DFT-r2SCAN gives an O atom (neighbours Ga at 1.84 Å (which has 4 O), Ga at 1.85 Å (4 O), In at 2.17 Å (3 O); 2.86 Å from the defect) at an O vacancy holding one H (charge 0; as H on metal; the missing O was bonded to 4 In; nearest metals In at 2.2 Å, In at 2.3 Å, In at 2.6 Å, In at 2.7 Å and Ga at 3.6 Å) in low-density a-InGaZnO4 (ρ = 5.53 g/cm³) (remark: not checked against measurements; a learned potential made the glass; this form is never the stable one in HSE06) a ¹⁷O isotropic hfcc of -109 MHz, a smallest-magnitude principal value of the ¹⁷O hyperfine tensor of -98.0 MHz, a principal value of A(¹⁷O) with the second-largest magnitude of -98.0 MHz and a ¹⁷O hyperfine tensor eigenvalue of greatest magnitude of -132 MHz.